Calculated properties

[DFT-PBEsol] TiSiC2 [P63mc, hexagonal]: conduction-band effective mass = 1.13 mₑ
[PBE+D3(BJ)] ordered La2S1.5Te1.5 [R3m, rhombohedral]: conduction-band effective mass = 0.75 mₑ
[rSCAN] ordered Zr0.25Ti0.75O2 [P-4m2, tetragonal]: conduction-band effective mass = 0.74 mₑ
[rev-vdW-DF2] orthorhombic ZnSiN2 [Pna21]: conduction-band effective mass = 0.33 mₑ
[PBE+U] La4CuAlO8 [C2/m]: conduction-band effective mass = 1.42 mₑ
[DFT-PBE] Sr2HgB2O6 [R-3m, rhombohedral]: conduction-band effective mass = 0.36 mₑ
[DFT (LDA)] strontium lead titanium oxide (SrPbTi2O6) [P4/mmm, tetragonal], +2% (001) biaxial strain (remark: doubtful): conduction-band effective mass = 0.61 mₑ
[PBE+D3(BJ)] aluminum chloride (AlCl3) [C2/m, monoclinic]: conduction-band effective mass = 1.08 mₑ
[DFT (LDA)] Y3AlO6 [Cm]: conduction-band effective mass = 0.47 mₑ
[LAK] ZrSiC2 [P63mc]: conduction-band effective mass = 0.26 mₑ
[DFT-PBE] Pb3HfZrTiO9 [P3m1], +2% biaxial strain in the (0001) plane: conduction-band effective mass = 0.60 mₑ
[GLLB-SC] Sn2Ge2SeTe3 [Cm], +1.5% uniaxial strain along [001]: conduction-band effective mass = 0.20 mₑ
[DFT-PBEsol] zinc gallium aluminum oxide (Zn3GaAlO6) [R3m, rhombohedral]: conduction-band effective mass = 0.22 mₑ
[GLLB-SC] strontium hafnium oxide (SrHfO3) [Pm-3m, cubic], P = 20 GPa: conduction-band effective mass = 0.52 mₑ
[DFT (r2SCAN)] Bi2InSbS6, sheet: conduction-band effective mass = 0.22 mₑ
[DFT-PBEsol] ordered Sn0.5Ge1.5SiN4 [Pm, monoclinic], +1.6% uniaxial deformation along [010], cell otherwise fixed: conduction-band effective mass = 0.29 mₑ